Simulation summary

We ran r2SCAN+rVV10 on Ti2CSi MAX phase and found that its near-Fermi-level density of states (DOS, window half-width ≈ 0.4 eV) is 0.363 states/eV per atom.

We ran GGA-PBEsol on Co-site Mg in manganese cobalt germanide (MnCoGe) (P63/mmc) (site fraction 1/12) and found that its near-Fermi-level density of states (DOS, window half-width ≈ 0.4 eV) is 0.763 states/eV per atom, its spin polarization near EF is -12.12 % and its highest spin moment of any atom is 2.586 Bohr magnetons.